Computed values

Formula; System; Theory; Remark; Etch product desorption energy [eV]
SrF2(111); reaction Sr(NH3)* + 2 F* → Sr vacancy + SrF2(NH3)(g) at a top Sr atom (originally bonded to 7 F), 1.29 nm² slab cell; rev-vdW-DF2//r2SCAN+rVV10; not checked against measurements; 5.91
MgF2(110); reaction Mg(OH)* + F* → Mg vacancy + MgF(OH)(g) at a top Mg atom (originally bonded to 5 F), 1.58 nm² cell; ωB97M-V//r2SCAN+rVV10; not checked against measurements; 6.06
(010) YF3 with one additional YF3 unit; reaction Y(hfac)3* → Y(hfac)3(g) at the added Y atom (originally bonded to 6 F), 1.66 nm² slab cell; ωB97M-V//r2SCAN+rVV10; not checked against measurements; 2.78
GaF3(01-12) surface at its five-coordinated site; reaction GaH3* → Ga vacancy + GaH3(g) at a top Ga atom (originally bonded to 5 F), 2.01 nm² slab cell; HSE06-D3(BJ)//r2SCAN+rVV10; "not checked against measurements; a state may be metastable"; 2.31
clean MgO(100) surface; reaction MgCl2(NMe3)2* + 2 H* (on O) → Mg vacancy holding 2 H + MgCl2(NMe3)2(g) at a top Mg atom (originally bonded to 5 O), 1.41 nm² slab cell; HSE06-D3(BJ)//r2SCAN+rVV10; "not checked against measurements; a state may be metastable"; 2.36
SnO2 (rutile, P4₂/mnm, clean (110) surface); reaction Sn(CF3COO)4* + 4 H* (on O) → Sn vacancy holding 4 H + Sn(CF3COO)4(g) at a top Sn atom (originally bonded to 5 O), 1.29 nm² slab cell; RPBE//r2SCAN+rVV10; "not checked against measurements; a state may be metastable; crowded by its periodic images; sensitive to the slab's thickness"; 0.21
InF3(01-12); reaction In(PEt3)2* + 3 F* → In vacancy + InF3(PEt3)2(g) at a top In atom (originally bonded to 6 F), 1.17 nm² slab cell; RPBE//r2SCAN+rVV10; "not checked against measurements; a state may be metastable; crowded by its periodic images"; 1.54
fluorinated In2O3(111) surface of the bixbyite phase at a F coverage of 3.4 nm⁻²; reaction In(OCH3)2* + F* → In vacancy + InF(OCH3)2(g) at a top In atom (originally bonded to 3 O and 3 F), 1.78 nm² slab cell; RPBE//r2SCAN+rVV10; not checked against measurements; 3.92
fluorinated monoclinic HfO2(-111), with 18.3 F per nm²; "reaction Hf(OH)* + 3 F* → Hf vacancy + HfF3(OH)(g) at a top Hf atom (originally bonded to 6 F; already out on the surface, 6.3 Å from its lattice site), in a rebuilt form of the surface, 1.31 nm² cell"; rev-vdW-DF2//r2SCAN+rVV10; "not checked against measurements; the surface has many rebuilt forms, and lower ones may exist; the surface is metastable, as it has a lower form"; 2.00
5-coordinate surface site on α-AlF3(01-12); reaction Al(SCH3)3* → Al vacancy + Al(SCH3)3(g) at a top Al atom (originally bonded to 5 F), 1.92 nm² slab cell; RPBE//r2SCAN+rVV10; "not checked against measurements; a state may be metastable"; 0.86
clean NiO(100) surface; reaction NiCl2(py)* + 2 H* (on O) → Ni vacancy holding 2 H + NiCl2(py)(g) (py = pyridine) at a top Ni atom (originally bonded to 5 O), 1.38 nm² slab cell; RPBE//r2SCAN+rVV10; not checked against measurements; 0.59
F-terminated α-Al2O3(0001) (15.3 F/nm²); reaction Al(OiPr)2* + F* → Al vacancy + AlF(OiPr)2(g) at a top Al atom (originally bonded to 3 O and 3 F), 1.37 nm² slab cell; ωB97M-V//r2SCAN+rVV10; "not checked against measurements; a state may be metastable"; 4.60
β-ZrF4(100) with one added ZrF4 unit; reaction Zr(NMe3)* + 4 F* → ZrF4(NMe3)(g) at the added Zr atom (originally bonded to 6 F), 1.54 nm² cell; ωB97M-V//r2SCAN+rVV10; not checked against measurements; 2.37
SnF4(001); reaction SnBr* + 3 F* → Sn vacancy + SnF3Br(g) at a top Sn atom (originally bonded to 6 F), 1.65 nm² slab cell; rev-vdW-DF2//r2SCAN+rVV10; not checked against measurements; 3.19
clean Y2O3(111) slab with the bixbyite structure; reaction YCl3(NH3)* + 3 H* (on O) → Y vacancy holding 3 H + YCl3(NH3)(g) at a top Y atom (originally bonded to 5 O), 1.94 nm² slab cell; rev-vdW-DF2//r2SCAN+rVV10; "not checked against measurements; a state may be metastable"; 5.96
BaF2(111); reaction Ba(HCOO)2* → Ba vacancy + Ba(HCOO)2(g) at a top Ba atom (originally bonded to 7 F), 1.48 nm² slab cell; HSE06-D3(BJ)//r2SCAN+rVV10; not checked against measurements; 5.17
CaF2(111); reaction Ca(OCH3)* + F* → Ca vacancy + CaF(OCH3)(g) at a top Ca atom (originally bonded to 7 F), 1.52 nm² cell; r2SCAN+rVV10; not checked against measurements; 6.39
(10-14) CoCl2 with one additional CoCl2 unit; reaction Co(NMe3)2* + 2 Cl* → CoCl2(NMe3)2(g) at the added Co atom (originally bonded to 4 Cl), 1.49 nm² slab cell; r2SCAN+rVV10; not checked against measurements; 1.38
LaCl3(10-10); reaction La(CH3COO)3* → La vacancy + La(CH3COO)3(g) at a top La atom (originally bonded to 8 Cl), 1.96 nm² slab cell; ωB97M-V//r2SCAN+rVV10; not checked against measurements; 5.69
β-PbF2 (111) surface; reaction Pb(NH3)* + 2 F* → Pb vacancy + PbF2(NH3)(g) at a top Pb atom (originally bonded to 7 F), 1.35 nm² slab cell; RPBE//r2SCAN+rVV10; "not checked against measurements; the vacancy's form may be peculiar to r2SCAN+rVV10"; 2.65
HfF4(-111); reaction Hf(acac)3* + F* → Hf vacancy + HfF(acac)3(g) at a top Hf atom (originally bonded to 6 F), 1.78 nm² cell; r2SCAN+rVV10; "not checked against measurements; a state may be metastable"; 3.53
FeCl2(10-14); reaction Fe(CH3CN)2* + 2 Cl* → Fe vacancy + FeCl2(CH3CN)2(g) at a top Fe atom (originally bonded to 5 Cl), 1.50 nm² slab cell; HSE06-D3(BJ)//r2SCAN+rVV10; "not checked against measurements; includes a rearrangement of the surface; the vacancy's form may be peculiar to r2SCAN+rVV10"; 2.98
CuCl(110); reaction Cu(SMe2)2* + Cl* → Cu vacancy + CuCl(SMe2)2(g) at a top Cu atom (originally bonded to 3 Cl), 1.60 nm² cell; r2SCAN+rVV10; "not checked against measurements; the whole slab distorted, so it may not be the real surface"; 2.33
ZnF2(101); reaction Zn(acac)* + F* → Zn vacancy + ZnF(acac)(g) at a top Zn atom (originally bonded to 5 F), 1.32 nm² slab cell; RPBE//r2SCAN+rVV10; not checked against measurements; 1.50
NiF2(110); reaction Ni(py)* + 2 F* → Ni vacancy + NiF2(py)(g) (py = pyridine) at a top Ni atom (originally bonded to 5 F), 1.20 nm² cell; r2SCAN+rVV10; not checked against measurements; 6.11
a-HfF4; reaction Hf(Me2amd)2* + 2 F* → Hf vacancy + HfF2(Me2amd)2(g) (Me2amd = N,N'-dimethylacetamidinate) at a top Hf atom (originally bonded to 6 F), 1.39 nm² slab cell; r2SCAN+rVV10; "not checked against measurements; a state may be metastable; one site of one small amorphous model"; 3.55
(10-14) NiCl2 with one additional NiCl2 unit; reaction NiI* + Cl* → NiClI(g) at the added Ni atom (originally bonded to 4 Cl), 1.44 nm² slab cell; ωB97M-V//r2SCAN+rVV10; not checked against measurements; 1.56
CdF2(111); reaction Cd(NMe2)* + F* → Cd vacancy + CdF(NMe2)(g) at a top Cd atom (originally bonded to 7 F), 1.50 nm² slab cell; RPBE//r2SCAN+rVV10; "not checked against measurements; a state may be metastable"; 1.59
fluorinated m-HfO2(-111) with 18.3 F/nm²; "reaction Hf(en)* + 4 F* → Hf vacancy + HfF4(en)(g) (en = ethylenediamine) at a top Hf atom (originally bonded to 6 F; already out on the surface, 6.3 Å from its lattice site), rebuilt surface geometry, in-plane cell area 1.31 nm²"; RPBE//r2SCAN+rVV10; "not checked against measurements; includes a rearrangement of the surface; the surface has many rebuilt forms, and lower ones may exist; the surface is metastable, as it has a lower form"; 0.84